Calculated properties

Ra2MgF6 [I4/mmm] was studied in PBEsol, where its elastic constant C33 equals 85.30 GPa, its elastic constant C44 equals 36.69 GPa, its Poisson's ratio (Hill) equals 0.274, its v_L (polycrystal) equals 3.913 km s⁻¹, its transverse sound velocity v_t of the polycrystalline aggregate equals 2.183 km s⁻¹ and its Debye temperature from elastic wave velocities equals 290.1 K. Within optB88-vdW, Lu2ZrIn [P4/mmm] is found to have a computed electronic band gap of 0.00 eV. Within PBEsol, InAl2P2Sb [No. 119] is found to have a cell parameter a of 4.122 Å, a length of lattice vector c of 17.52 Å, a mass density of 3.934 g/cc and a mean nearest-neighbour (NN) spacing of 2.472 Å. Within PBEsol, fluorite-type PtAl2 [Fm-3m] (+2.25% shear strain between [001] and [110]) (remark: without LO-TO splitting) is found to have a highest optical phonon frequency at Γ of 298 1/cm. Within LDA, ScInGaN3 [P3m1] is found to have a direction-averaged hole mass m_h (harmonic mean) of 0.641 m_0. CaSnSeO6 [No. 149] was studied in PBEsol, where its volume equals 12.6 Å^3/atom. Within HISS, CsClF6 [R-3m] (-2% uniaxial strain along [11-20]) is found to have a computed E_g^dir of 5.261 eV, an E(ε) − E(0) of 0.277 meV/atom and a uniaxial normal stress (compression negative) of -0.204 GPa. Within LDA, Os2AlInO8 [No. 2] is found to have a magnetization M of 0.04 μB/atom. Zn2SeTe [No. 160] (+3% biaxial strain in the (0001) plane, other dimensions held) was studied in r2SCAN, where its E(ε) − E(0) equals 17.16 meV/atom and its avg. in-plane stress (+ = tension) equals 3.506 GPa. Within HISS, NbNiCu2 [P4mm] is found to have a computed electronic band gap of 0.00 eV. Within PBEsol, Co6Zn3Si2Ge [No. 65] (remark: doubtful: it relaxed to a cell whose proportions differ from the given one's by over 8%) is found to have an E_f of -0.34 eV per atom. In4NP2Sb [P3m1] was studied in r2SCAN, where its mass density equals 5.432 g/cc, its mean nearest-neighbour (NN) spacing equals 2.444 Å, its cell parameter a equals 4.110 Å, its length of lattice vector c equals 13.73 Å and its first-shell ⟨d⟩ at the In site equals 2.524 Å. Rh2Ga2Sn [No. 164] was studied in HSE06, where its computed electronic band gap equals 0.00 eV. Within CAM-B3LYP, Pb2CdSe2Te [P3m1] is found to have a computed electronic band gap of 2.98 eV. Within vdW-DF-C09, Fe2Pt2Al [C2/m] (remark: doubtful: it includes the strain energy of another functional's geometry) is found to have an E_f of -0.41 eV per atom. Ga2AlBSb4 [P3m1] (+1% biaxial strain in the (0001) plane) was studied in r2SCAN, where its cell parameter a equals 4.215 Å, its length of lattice vector c equals 13.88 Å, its mass density equals 5.162 g/cc, its mean nearest-neighbour (NN) spacing equals 2.531 Å, its smallest first-neighbour distance of gallium equals 2.612 Å and its maximum first-shell Ga–neighbour separation r_max equals 2.659 Å. In3Ga2P5 [No. 160] was studied in PBEsol (remark: without LO-TO splitting), where its highest optical phonon frequency at Γ equals 369 1/cm. Tl2NaIrF6 [No. 225] (on the lattice of K2NaIrF6) was studied in LDA, where its computed electronic band gap equals 1.67 eV. Within DD-r2SCANH, BeZn4Se2Te3 [No. 8] (at 3 GPa) is found to have a computed E_g^dir of 2.676 eV. Within PBEsol, V8SiGe3 [No. 89] (on the lattice of Mo8SiGe3) is found to have a N(E) within ~0.4 eV of E_F of 1.161 states/eV per atom. Within HISS, Pt3Cd [No. 221] (remark: doubtful: differences from other cells or methods may come from unequal k-meshes, smearings or other settings; without LO-TO splitting) is found to have a highest optical phonon frequency at Γ of 195 1/cm. RbLiPdF6 [No. 149] was studied in DD-RSH-CAM, where its computed E_g^dir equals 9.274 eV. Within HISS, Eu4SSe2Te [No. 65] is found to have a magnetization M of 3.50 μB/atom. Cd3Cu2ZnO6 [No. 5] was studied in PBEsol, where its lowest q = 0 optical phonon frequency ν_opt (minus sign if imaginary) equals 38.48 1/cm.